At the r2SCAN+rVV10 level, GaN(10-10) whose top Ga and N atoms carry one OH and one H respectively, after adsorbing 8.1 HF per nm² (cell area 0.99 nm²) (remark: a rebuilt layer, which a real surface needn't reach) shows a vacuum level shift relative to the unmodified surface, referenced to the electrostatic potential deep in the slab of -1.20 eV.

According to r2SCAN+rVV10, a free-standing Hf0.5Zr0.5O2 slab (parent phase: monoclinic P21/c, orientation: (111), cation layers: 6) (Hf and Zr in alternate planes, bare, doped with 2 N for O and 1 O vacancy per 49 Å² cell, dopants in the second cation layer) (remark: not checked against measurements; includes a lasting rearrangement of the host; the k-mesh can miss a band edge) has an ionisation potential of the dopant-side surface of 6.33 eV, an E_vac − E_VBM at the far surface of 7.07 eV, an EA (surface nearest the dopants) of 2.37 eV, an E_vac − E_CBM at the far surface of 3.11 eV and a theoretical E_gap (counting any surface states) of 3.96 eV.

According to harmonic transition-state theory on RPBE//rev-vdW-DF2, the reaction Rh(C2H4)2(acac)* → Rh(C2H4)2* + acac* on Rh(111) precovered with 5.1 C2H5 per nm² (1.57 nm² cell, acac: acetylacetonate) (remark: DFT didn't follow the whole path; may be too fast, as any rise to the separated fragments isn't counted; the reactant is unbound in this method, so this means little) has a base-10 logarithm of the forward reaction rate constant in s⁻¹ at 200 °C of -29.1, a base-10 logarithm of the forward reaction rate constant in s⁻¹ at 300 °C of -21.7 and a base-10 logarithm of the forward reaction rate constant in s⁻¹ at 400 °C of -16.5.

According to rev-vdW-DF2, SiH3SiH2SiH2/CoSi2(111) (Si-terminated) with 4.0 Cp/nm² preadsorbed (A = 1.49 nm²) (remark: the layer has a lower arrangement that the search missed) has a d(Si_ads–Co_surf), shortest of 2.29 Å, a shortest Si_ads–Si_surf distance of 2.67 Å, a longest silicon-hydrogen bond length in the adsorbate of 1.55 Å and a longest Si-Si bond length in the adsorbate of 2.38 Å.

At the ωB97X-D3(BJ) level, the gas-phase silylation Rh(hfac)(CO)2 + SiH2Cl2 → Rh(SiHCl2)(CO)2 + Hhfac (Hhfac: hexafluoroacetylacetone (enol), hfac: hexafluoroacetylacetonate) (remark: an atom bridges the metal and another atom in the product) shows a reaction entropy change ΔS at 298 K and a pressure of 1 bar of 38.3 J/(mol K) and a zero-point energy difference (products minus reactants) of 3.9 kJ mol⁻¹.

According to optB88-vdW//rev-vdW-DF2, the reaction SiH2I2* → SiHI2* + H* on Si-terminated C54-TiSi2(111) precovered with 3.9 (Cp) per nm² (A = 1.82 nm²) (remark: the same calculation in rev-vdW-DF2 missed its lab check on clean surfaces' barriers; the layer has a lower arrangement that the search missed; the layer rearranges into a higher form than its reference, and a lower one may exist; any barrier to entering the layer is left out; only an estimate, as no saddle converged) has an ETS − E(gas-phase reactant) of 0.73 eV.

At the PBEsol ΔSCF on r2SCAN+rVV10 geometries level, a B atom (in a molecule with no bond to the surface; bonded to 3 O) of intact adsorbed B(OEt)3 on α-cristobalite SiO2(101) surface with 4.9 single silanol groups per nm² (at a coverage of 0.61/nm²) (remark: its lab check passed, but had no case like this) shows a B 1s binding energy (referenced to the vacuum level of the adsorbate-free surface, calibrated to one measured line) of 198.54 eV.

According to r2SCAN+rVV10, the reaction PH2C(CH3)3(g) → PH2* + C(CH3)3* (dissociative adsorption) at the two atoms of one dimer (bare Si and bare Si) on otherwise H-terminated Si(001)-(2×1) (surface supercell of 2.36 nm²) has a d(P-Si) of the new bond, product of 2.28 Å and a d(C-Si) of the new bond, product of 1.93 Å.

According to harmonic transition-state theory on r2SCAN+rVV10//rev-vdW-DF2, the reaction NiCp(NO)* → Ni(cyclo[CCHCHCHCH])(NO)* + H* on Ni/Si-terminated NiSi(111) precovered with 7.8 Ni per nm² (A = 1.16 nm²) (remark: the same calculation in rev-vdW-DF2 missed its lab check on clean surfaces' barriers; may be too fast, as any rise to the separated fragments isn't counted) has a base-10 logarithm of the forward reaction rate constant in s⁻¹ at 200 °C of 5.8, a base-10 logarithm of the forward reaction rate constant in s⁻¹ at 300 °C of 7.0, a base-10 logarithm of the forward reaction rate constant in s⁻¹ at 400 °C of 7.8 and a log10 of the reaction probability per gas-surface collision at 300 °C of 0.0.

According to RPBE//rev-vdW-DF2, Al(CH3CH(CH2)CH3)3 adsorbed on Al-terminated θ-CuAl2(001) precovered with 1.6 dmap per nm² (1.83 nm² cell, dmap: 1-dimethylamino-2-propoxide) (remark: the same calculation in rev-vdW-DF2 missed its lab check on clean surfaces; the layer rearranges into a higher form than its reference, and a lower one may exist; an adsorbed state may be short-lived; it may split as it lands) has a chemisorption or physisorption energy (negative if bound) of 1.24 eV and a shift in adsorption energy vs. the clean surface (positive if weaker) of 0.93 eV.

According to RPBE//rev-vdW-DF2, NH3* on Cl-precovered Ru(0001), 6.9 Cl nm⁻² (A = 1.02 nm²) (remark: the same calculation in rev-vdW-DF2 missed its lab check on clean surfaces) has a chemisorption or physisorption energy (negative if bound) of -0.52 eV and a shift in adsorption energy vs. the clean surface (positive if weaker) of 0.12 eV.

At the RPBE on rescaled PBEsol geometries level, a suspended 1.47 nm diameter [111]-oriented nanowire of CoAl in Pm-3m, #221 (74 atoms/cell, cell formula Al37Co37) (remark: functionals differ widely on its moments) shows a density of states at the Fermi level of 0.746 states/(eV atom).

At the DD-PBE0 on HSE06 geometries level, Be on the Al site (BeAl) in alpha-Al2O3 (charge 0, spin 1/2, about C1 symmetry, nucleus: Al with 6 O at 1.86 to 2.00 Å, 2.0 Å from the atom with the most spin) (remark: the isotropic part lacks core polarization) shows an isotropic component of the aluminum-27 hyperfine interaction of -11.5 MHz and a b(²⁷Al) = (A∥ − A_iso)/2 of 1.00 MHz.

According to r2SCAN meta-GGA, h-BN-like ZnO with 4.17% Ga and 2.08% compensating vacancies on the cation sublattice, constrained to be planar (0 GPa, Zn45Ga2O48 quasirandom supercell, single configuration) (remark: not checked against measurements) has a total energy relative to the wurtzite structure of 103.7 meV per formula unit.

At the r2SCAN ΔSCF on r2SCAN+rVV10 geometries level, a surface Co atom (bonded to H and 9 Co; level with the adsorbate-free surface's top heavy atom; one of 3 alike) beside reacted AlHMe2 (split into CH3Al (on Co), H (on Co) and CH3 (on Co)) on clean Co(0001) surface (at a coverage of 1.19/nm²) (remark: its lab check passed, but had no case like this; other products may be lower; about the mean of a spin-split line) shows a cobalt 2p3/2 core-electron binding energy shift (ΔCEBE) from the same level in the substrate of -0.06 eV, a ΔBE_initial(Co 2p3/2) vs. substrate peak of -0.06 eV and a final-state contribution to the Co 2p3/2 core-level shift relative to the substrate peak of 0.00 eV.

At the r2SCAN+rVV10 level, a lone F adatom on free-standing phosphorene-like (puckered) monolayer GeSe (remark: one charge is never the lowest in HSE06 (negative U); such values missed their lab check) shows a (+/0) defect level above the top of the valence band of 0.56 eV, a (+/0) defect level below the bottom of the conduction band of 1.05 eV, a CTL (+1/0) w.r.t. vacuum of -4.43 eV, a (0/-) defect level above the top of the valence band of 0.47 eV, a (0/-) defect level below the bottom of the conduction band of 1.14 eV and a CTL (0/-1) w.r.t. vacuum of -4.52 eV.